{"compound": "CCHCH₂CHC* + O* → CCHCHCHC* + OH* on Ir(111)", "method": "r²SCAN+rVV10//rev-vdW-DF2", "remark": "not checked against measurements", "Δ_rE for separately adsorbed species [eV]": 0.42}
{"compound": "monoclinic HfO2", "space_group": "P21/c", "system": "interstitial C, net spin 0 μB at charge 0 and 1 μB at charge -1, in a metastable form at charge -1", "method": "r²SCAN + one-dimensional multiphonon theory with HSE06 coupling", "remark": "a lower electronic state was found; one charge is never the lowest (negative U); the host also self-traps holes; other routes probably dominate; such values missed their lab check badly, and real capture can be far faster", "hole capture cross section by direct multiphonon emission at 300 K for the defect in charge state -1 [cm²]": 1.7e-21}
{"compound": "gas-phase dissociative electron attachment e⁻ + CH2OMe → CH3OCH⁻ + H", "system": "parent molecule: methoxymethyl radical", "method": "r²SCAN-D4//ωB97X-D3(BJ)", "remark": "not checked against measurements", "thermochemical reaction threshold ΔE(0 K) [eV]": 3.72}
{"compound": "R3m InGaZnO₄ with 11.1% of the In atoms replaced by Nb (1.4×10²¹ cm⁻³)", "system": "periodically doped crystal, Ga and Zn segregated by layer, neutral dopants in a C_s configuration, cell held at the pristine r2SCAN size and shape, no spin-orbit interaction", "method": "r²SCAN", "remark": "not checked against measurements; another form is close in energy, and other methods may prefer it", "mean energy of the lowest minority-spin Nb d level in the conduction band (above the valence band edge) [eV]": 3.63, "bottom of the lowest minority-spin Nb d level in the conduction band (above the valence band edge) [eV]": 3.50, "top of the lowest minority-spin Nb d level in the conduction band (above the valence band edge) [eV]": 3.80, "filling of the lowest minority-spin Nb d level in the conduction band [%]": 0.0, "share on Nb of the lowest minority-spin Nb d level in the conduction band [%]": 66}
{"compound": "indium zinc oxide (amorphous, 1 In per 2 Zn)", "system": "Zn atom (bonded to 5 O; 3.01 Å from the defect) at an O vacancy (charge +2; the missing O was bonded to 4 In; nearest metals In at 2.1 Å, In at 2.2 Å, In at 2.4 Å, In at 2.8 Å and Zn at 3.0 Å)", "method": "LAK on r²SCAN geometries", "remark": "such values missed their lab check; a learned potential made the glass; includes a lasting rearrangement of the glass; the sign means little, as η is near 1", "⁶⁷Zn quadrupole coupling constant (C_Q) [MHz]": 23.6}
{"compound": "F-decorated Σ5 (310)[001] symmetric tilt GB in face-centred cubic Cu", "system": "replacing Cu, 1.24 solute atoms per nm²", "method": "r²SCAN", "shortest F–Cu interatomic distance [angstrom]": 2.04, "fluorine solute charge by Bader partitioning [e]": -0.77, "change in grain boundary normal expansion with respect to the clean boundary [angstrom]": 0.00}
{"compound": "gaseous V(NH2)2", "system": "name: diamidovanadium", "method": "PBE0-D3(BJ)//ωB97X-D3(BJ)", "remark": "not checked against measurements; a ground state's spin is unsure; the ion may have a lower form", "AEA [eV]": 0.34, "vertical electron detachment energy of the anion [eV]": 0.76}
{"compound": "diamond cubic Si", "space_group": "Fd-3m", "system": "Ta on Si's site, in its lowest form at each charge", "method": "r²SCAN", "relaxation volume ΔV_rel of the 0 charge state [Å³]": 9.9, "minimum dE_f/dε over defect orientations for biaxial tensile strain in the (001) plane, charge state 0 [meV/%]": -94, "biaxial strain coefficient of the defect formation energy ((001) plane, tensile positive), highest value over all orientations, charge state 0 [meV/%]": -40, "dE_f/dε for uniaxial stress ∥ [110] (ε > 0 in tension, q = 0, min. over orientations) [meV/%]": -44, "strain sensitivity of the defect formation energy under [110] uniaxial tensile stress, signed maximum over orientations (q = 0) [meV/%]": -19}
{"compound": "C", "space_group": "Fd-3m", "system": "Li on C's site, in the growth that favours it most, with chemical potentials relative to the elements of -0.26 eV for Li and 0.12 eV for C", "method": "r²SCAN with HSE06 band edges", "remark": "an unsure finite-size correction; not checked against measurements", "energy of formation for net charge -2 with the electron chemical potential at the VBM [eV]": 14.42, "energy of formation for net charge -3 with the electron chemical potential at the VBM [eV]": 18.88}
{"compound": "gaseous GeCl2I2⁺", "system": "doublet, cation of: dichlorodiiodogermane", "method": "ωB97X-D3(BJ)", "charge on the Ge atom from Hirshfeld population analysis (HPA) [e]": 0.39, "charge on each chlorine atom by Hirshfeld partitioning [e]": 0.01, "charge on each iodine atom by Hirshfeld partitioning [e]": 0.30, "net Hirshfeld spin population at the Ge site": 0.01, "Hirshfeld spin population ρ_spin of each Cl": 0.00, "Hirshfeld spin population ρ_spin of each I": 0.50}
{"compound": "O vacancy near the interface of SiO₂ on 4H-SiC, polar (0001)/(000-1) faces", "system": "0.4 Å into the amorphous SiO2 from interface 2, the C face, (000-1), of 4H-SiC against SiO2, total charge 0, reaction: Si-C + H2O → Si-OH + H-C", "method": "HISS", "remark": "one path at one site in one model; not checked against measurements", "forward reaction barrier [eV]": 0.19, "reverse reaction barrier [eV]": 3.18, "ΔE_rxn [eV]": -2.99}
{"compound": "adsorbed Ir(C₂H₄)F₅ on Al/Ir-terminated IrAl(110)", "method": "rev-vdW-DF2", "remark": "some starts fell apart, so it may be short-lived", "nearest surface Al distance from adsorbate F [angstrom]": 1.79, "longest Ir–C bond in the adsorbed species [angstrom]": 2.13, "adsorbate C–C bond length [angstrom]": 1.41, "longest Ir–F bond in the adsorbed species [angstrom]": 2.28}
{"compound": "2H-WSe2 (P63/mmc) with V on 3.12% of the W sites (5.0×10²⁰ cm⁻³)", "system": "bulk layered crystal, periodic array of neutral dopants, at the undoped r2SCAN+rVV10 lattice, no spin-orbit coupling", "method": "TASK on r²SCAN+rVV10 geometries", "remark": "not checked against measurements; the sampled k-points may miss some valleys", "E_V − E_F [eV]": 0.220, "E_C − E_F [eV]": 1.561}
{"compound": "clean W(110) surface", "system": "one impact of a neutral 25 eV Cl atom, arriving at 90° to the surface plane, directed at a point 0.1 Å from the highest tungsten atom, line of approach 0.10 Å from top W and 1.48 Å from W 2.1 Å down from the top, target at 0 K", "method": "r²SCAN molecular dynamics", "remark": "one trajectory, not a mean", "deepest penetration of the chlorine projectile beneath the uppermost slab atom (negative if it stays above that atom) [angstrom]": -1.39, "projectile–W d_min over the whole run [angstrom]": 1.42, "peak recoil kinetic energy of any single W atom in the slab [eV]": 12.00}
{"compound": "gas-phase reaction SnH3(nPr) → SnH3 + nPr", "method": "ωB97M-V//PBE0-D3(BJ)", "bond dissociation energy at 298 K (as an enthalpy) [kJ/mol]": 270.9, "reaction free energy at 298 K and 1 bar [kJ/mol]": 219, "reaction free energy at 500 K and 1 bar [kJ/mol]": 183, "reaction free energy at 700 K and 1 bar [kJ/mol]": 148}
{"compound": "attack of aqueous F⁻, accompanied by NH₄⁺, that breaks the Si–Si bond of the Si cluster model Si(SiH₃)F₂-SiH₃", "system": "1 M pre-complexed etchant, +3 explicit H2O, associative route", "method": "PBE0-D3(BJ)/SMD//B3LYP-D4", "remark": "this method missed its lab check", "G(reactant complex) − G(separated reactants) at 25 °C [kJ/mol]": 27.2, "ΔG for forming the first intermediate, an adduct, from the separate reactants at 25 °C [kJ/mol]": -5.9, "Gibbs energy of the second transition state relative to the separated reactants (Si-O forms and Si-Si breaks, 25 °C) [kJ/mol]": 63.7, "second-intermediate free energy referenced to the free reactants (bond broken, entering group bonded to the centre, 25 °C) [kJ/mol]": 49.6, "product-complex free energy at 25 °C, referenced to the free reactants [kJ/mol]": -105.8}